## amorphous SiO2 with 4.1 OH per nm², reaction O-H* + MoCl5 → O-MoCl4* + HCl at a full inhibitor layer of 1,3-diisopropylimidazol-2-ylidene (bound by IiPr + H* → C9H17N2*; 0.7 per nm²), 1.45 nm² cell, gas at 10 Pa
transition-state theory on rev-vdW-DF2//r²SCAN+rVV10 results
remark: not checked against measurements; an unconfirmed saddle; one patch of a glass that a learned potential made; the slab has a lower form; with estimated vibrations
Arrhenius activation energy Ea with the adsorbed state as initial state, T = 400 °C: 1.77 eV
log10 of the forward rate constant from the adsorbed state (s⁻¹) at 400 °C: -0.1
log10 of the rate constant of the reverse reaction in s⁻¹ at 400 °C: 3.1
log10 of the reactive uptake coefficient at 400 °C: -4.3